Calculated properties

With HSE06 on a learned potential's paths, we obtain for Te<sub>i</sub> migration in Mg<sub>3</sub>CdTe<sub>4</sub> [P-43m] (path: the easiest) a migration barrier of 0.33 eV.